Computed values

PBEsol run on rutile TiO2 with 5 Zr for Ti in 8 formula units, one quasi-random cell, stress-free, space group Imm2, the ideal rutile cell's axes a ≤ b (remark: not checked against measurements; undoped rutile TiO2 comes out much too soft; includes local shifts around the defects) finished: average a-axis polar displacement of titanium atoms = 0.124 Å, mean Ti polar displacement along the b axis = 0.124 Å, polar displacement parallel to c averaged over titanium sites = 0.000 Å
LDA run on perovskite SrTiO3 with 2 Al for Ti and 1 O vacancy in 8 formula units, lowest arrangement found, stress-free, space group Amm2, pseudocubic axes a ≤ b ≤ c (remark: not checked against measurements; omits the quantum motion that keeps real SrTiO3 non-polar; includes local shifts around the defects) finished: average a-axis polar displacement of titanium atoms = 0.007 Å, mean Ti polar displacement along the b axis = 0.007 Å, polar displacement parallel to c averaged over titanium sites = 0.000 Å